Calculated properties

B<sub>4</sub>P<sub>3</sub>As (#38) / GGA-PBEsol / volume per atom: 12.1 Å3/atom